Computed values

DFT (r2SCAN) gives a (10-10) thin film of Ti2NiAl3 (about 9 Å thick (on the ordered crystal's own axes), with Cu for the outermost Al) (remark: doubtful) a work function Φ of 3.83 eV.